We ran HSE on interstitial Rh in Si (silicon) (charge +1, spin 1, about Td symmetry, nucleus: Si with 4 Si at 2.35 to 2.36 Å, 4.54 Å from the atom with the most spin, mean of 12 alike) (remark: the isotropic part lacks core polarization) and found that its weakest principal silicon-29 hyperfine coupling is -5.16 MHz, its ²⁹Si hyperfine parameter A2 (principal values ordered by magnitude) is -5.48 MHz and its largest-magnitude principal value of the ²⁹Si hyperfine tensor is -9.77 MHz. When the Si–Ti complex (Si_C–Ti_Si) in 4H-silicon carbide [P6₃mc] (4H polytype, charge -1, spin 1/2, on the quasi-cubic site of C and the quasi-cubic site of Si, about Cs symmetry, nucleus: Si with 4 C at 1.84 to 1.89 Å, 3.16 Å from the atom with the most spin, mean of 2 alike) is calculated with HSE (remark: the isotropic part lacks core polarization), the weakest principal silicon-29 hyperfine coupling is -10.1 MHz, the ²⁹Si hyperfine parameter A2 (principal values ordered by magnitude) is -10.3 MHz and the largest-magnitude principal value of the ²⁹Si hyperfine tensor is -12.4 MHz. When the Sn–Zr complex (Sn_Si–Zr_Si) in α-quartz silica (charge +1, spin 1/2, about C1 symmetry, nucleus: Si with 4 O at 1.59 to 1.63 Å, 3.71 Å from the atom with the most spin) is calculated with HSE (remark: the isotropic part lacks core polarization), the weakest principal silicon-29 hyperfine coupling is 0.80 MHz, the ²⁹Si hyperfine parameter A2 (principal values ordered by magnitude) is 1.72 MHz and the largest-magnitude principal value of the ²⁹Si hyperfine tensor is 1.94 MHz. When Al on Si's site next to Si on N's site in beta-Si3N4 [P63/m] (charge +1, spin 1/2, on the N site with 3 Si at a mean 1.73 Å, about C1 symmetry, nucleus: Si with 3 N at 1.70 to 1.73 Å and 1 Si at 2.21 Å, 2.21 Å from the atom with the most spin) is calculated with HSE (remark: this charge is never the stable one; the isotropic part lacks core polarization), the weakest principal silicon-29 hyperfine coupling is -28.4 MHz, the ²⁹Si hyperfine parameter A2 (principal values ordered by magnitude) is -28.7 MHz and the largest-magnitude principal value of the ²⁹Si hyperfine tensor is -42.0 MHz.